According to PET-OMAD-S+D3(BJ) (machine-learned potential), ZrSn3S4Se4 [P-3m1] has a Hill shear modulus of 24.87 GPa, a Young's modulus (Voigt–Reuss–Hill average) of 62.68 GPa, an elastic stiffness coefficient c11 of 120.3 GPa, an elastic stiffness coefficient c12 of 35.19 GPa, an elastic stiffness coefficient c13 of 22.89 GPa and an elastic stiffness coefficient c33 of 43.02 GPa.

At the PBEsol level, TaRuO4 [Cmmm] shows an atomic volume of 11.1 A^3/atom.

According to r2SCAN, Nb3ZrN4 [Pm-3m] has an atomic volume of 11.3 A^3/atom.

At the PBEsol level, Al5B2P7 [Imm2] (+1.5% biaxial strain in the (001) plane) shows an atomic volume of 17.9 A^3/atom.

According to GW (G0W0 from PBE), Al2GaAs3 [P3m1] (ε = +1.6% along [1-100], all other strain components zero) has a calculated min. direct gap of 1.769 eV.

According to PBEsol, BiGaAsSb [R3m] has a ρ_calc of 8.010 g/cm³, an avg. NN distance r_NN of 2.870 Å, a cell parameter a of 4.067 Å, a lattice parameter c of 20.64 Å and a ⟨d⟩ from the Ga site to its 6 NNs of 2.896 Å.

According to PW91, Ta2WS6 [Cm] has an electronic DOS in a window of about ±0.2 eV centered on the Fermi energy of 0.535 states/eV per atom.

According to PBE, TaGe [F-43m] has an electronic DOS in a window of about ±0.2 eV centered on the Fermi energy of 0.828 states/eV per atom and an average Fermi velocity of 3.788 10⁵ m/s.

According to PBEsol, Bi2ScAlO6 [P4/mmm] (at 1.5 GPa) has a cell parameter a of 3.911 Å, a lattice parameter c of 7.680 Å, a ρ_calc of 8.283 g/cm³, an avg. NN distance r_NN of 2.056 Å, a shortest Al–neighbor distance in the first coordination shell of 1.797 Å and a maximum first-shell Al–neighbour separation r_max of 1.955 Å.

At the PBE level, MoNb5N6 [Amm2] shows an electronic DOS in a window of about ±0.4 eV centered on the Fermi energy of 0.224 states/eV per atom.

According to PBEsol, terbium arsenide [Fm-3m] (ε_[110] = +0.5%, uniaxial) has a ρ_calc of 8.111 g/cm³, an avg. NN distance r_NN of 2.879 Å, a shortest As–neighbor distance in the first coordination shell of 2.879 Å, a maximum first-shell As–neighbour separation r_max of 2.884 Å and a mean transverse strain ε_trans of -0.128 %.

According to PET-OMat-S (machine-learned potential), BiLi4Ag2Sb [P4/nmm] (ε_[100] = +0.5%, uniaxial) has an E(ε) − E(0) of 0.070 meV atom⁻¹ and a uniaxial tensile stress (negative in compression) of 0.238 GPa.

At the PBE level, TiMoN2 [P-6m2] (-1% biaxial strain in the (10-10) plane) shows an atomic volume of 9.8 A^3/atom.

According to PBEsol, ordered AlP0.5As0.5 [R3m] has an E_f of -0.50 eV atom⁻¹.

According to r2SCAN+rVV10, Pb3TeO6 [P21/m] (remark: doubtful: it includes the strain energy of another functional's geometry) has an E_f of -1.25 eV atom⁻¹.

At the LAK level, Ca2LaCP [P4mm] (+1.5% biaxial strain in the (001) plane, other dimensions held) shows a calculated min. direct gap of 0.772 eV.

At the PET-OMat-S+D3(BJ) (machine-learned potential) level, Ge3Si3N8 [R-3m] shows a Hill shear modulus of 207.6 GPa, a Young's modulus (Voigt–Reuss–Hill average) of 494.2 GPa, an elastic stiffness coefficient c11 of 585.7 GPa, an elastic stiffness coefficient c12 of 131.2 GPa, an elastic stiffness coefficient c13 of 81.94 GPa and an elastic stiffness coefficient c33 of 630.7 GPa.

At the rev-vdW-DF2 level, NaCl-type tin selenide (remark: doubtful) shows a ΔE relative to Pnma of -4.94 meV atom⁻¹.

Measurements on Mn (cubic) find a Poisson's ratio of 0.24. Measurements on Mn (γ) find an ordered moment of 2.4 μB (for Mn, antiferromagnetic). According to PBEsol, manganese [Im-3m] (remark: not the ground state) has an elastic stiffness coefficient c12 of 253.4 GPa, an elastic stiffness coefficient c44 of 149.1 GPa, a maximum spin magnetic moment on a single atom of 0.793 μB and a Poisson's ratio (Hill) of 0.390.

According to PET-OMat-S+D3(BJ) (machine-learned potential), VLuS4 [I41/amd] has a softest optical mode frequency at q = 0 (negative if unstable) of -47.15 cm⁻¹.

According to PBEsol, ScMgSe2I [P2/m] (remark: without LO-TO splitting) has a top zone-centre optical mode of 288 cm⁻¹.

According to LDA, Ti2PbCaO6 [Pmm2] (ε_[010] = -0.75%, uniaxial) has a calculated min. direct gap of 2.732 eV.

At the WC level, CuPt-ordered Ga0.5Al0.5As [R3m] shows an electron effective mass m* of 0.06 m_0.

According to LDA, Sn2NF [Pmn21] (-1% uniaxial strain along [100]) has an E(ε) − E(0) of 0.456 meV atom⁻¹ and a uniaxial tensile stress (negative in compression) of -0.798 GPa.